| crystal | symmetry | system | theory | result |
|---|---|---|---|---|
| Y2Sc | Cmcm | on the lattice of La2Sc | HSE06 | average DOS within approximately ±0.4 eV of the Fermi level 1.560 states/eV per atom |
| Ti3Nb3Al2C4 | P3m1 | - | GAM | average DOS within approximately ±0.4 eV of the Fermi level 0.317 states/eV per atom |
| La4RuIrAg2 | Pm | - | r²SCAN | average DOS within approximately ±0.4 eV of the Fermi level 0.636 states/eV per atom; maximum phonon frequency at Γ (simulation cell) 145.9 cm^-1; mixing enthalpy with respect to P21/m La2IrAg and P21/m La2RuAg -1.654 meV atom⁻¹ |
| ZrAg4 | I4/m | - | r²SCAN | average DOS within approximately ±0.4 eV of the Fermi level 0.450 states/eV per atom |
| ZrTa2Rh9 | P-3m1 | +1% uniaxial strain along [11-20] | r²SCAN | average DOS within approximately ±0.4 eV of the Fermi level 0.638 states/eV per atom; energy relative to the unstrained structure 1.775 meV atom⁻¹; applied uniaxial stress (σ > 0 for tension) 3.817 GPa |
| ScHfRu2 | Immm | - | HSE06 | average DOS within approximately ±0.4 eV of the Fermi level 0.373 states/eV per atom |
| Ca2PdPtGa4Sn2 | Amm2 | - | MS2 | average DOS within approximately ±0.4 eV of the Fermi level 0.360 states/eV per atom |
| ordered Al0.5Ga1.5SbBi | Fmm2 | - | MS0 | average DOS within approximately ±0.4 eV of the Fermi level 0.053 states/eV per atom; mixing enthalpy with respect to P-4m2 Ga2SbBi and P-4m2 Al2SbBi 6.646 meV atom⁻¹ |